First-principles data

Within DFT-PBEsol, N substituting for O (N$_\text{O}$) (site 2 of 8) in SnGeSi$_{2}$O$_{8}$ in Pm (6.25% N) is found to have a calculated gap between filled and empty levels of 0.564 eV.
Cu$_{4}$Cd$_{2}$HfSnS$_{8}$ in Amm2 was studied in MACE-MPA-0 (machine-learned potential), where its shear modulus (Hill average) equals 19.75 GPa, its Young's modulus (Hill average) equals 53.58 GPa, its highest zone-centre vibration of the computed cell equals 358.6 cm⁻¹, its energy of mixing from Cu2CdSnS4 and Cu2CdHfS4 in the I-42m structure equals -3.143 meV/atom, its Poisson's ratio (Hill average) equals 0.357 and its longitudinal speed of sound in a polycrystal equals 4.238 km/s.
Within DFT-PBEsol, Li substituting for Ti in TiCr2 in Fd-3m (1 in 8) is found to have a density of states within about 0.4 eV of the Fermi level of 0.888 states/eV per atom.
Within PET-OMat-S (machine-learned potential), LaMoO$_{4}$ in C2/c (remark: without LO-TO splitting) is found to have a highest zone-center phonon of 696 cm-1.